| Compound | System | Theory | Remark | Result |
|---|---|---|---|---|
| adsorbate-free β-Si3N4(0001) | surface Si atom (bonded to 3 N, and to N of the adsorbate; 0.2 Å below the adsorbate-free surface's top heavy atom) beside reacted SiH3(NMe2) (split into C2H8NSi (on N and Si) and H (on Si)), at a coverage of 0.67/nm² | r²SCAN+rVV10 | the surface is metastable, as it has a lower form; other products may be lower | shortest bond length Si-N 1.62 Å; longest bond length Si-N 1.80 Å; bond length Si-N (to the adsorbate) 1.93 Å |
| Ru(0001), with a quarter layer of O in hcp hollows (2×2) | Si atom (in C8H20N2Si; bonded to 2 N, and to O and 2 Ru of the surface) of reacted SiH2(NEt2)2 (split into C8H20N2Si (on O and Ru) and 2 × H (on Ru)), coverage 0.57 per nm² | r²SCAN+rVV10 | other products may be lower | shortest bond length Si-N 1.72 Å; longest bond length Si-N 1.81 Å; bond length Si-O (to the surface) 1.70 Å; shortest bond length Si-Ru (to the surface) 2.57 Å; longest bond length Si-Ru (to the surface) 2.70 Å; height above the adsorbate-free surface's top heavy atom 0.9 Å |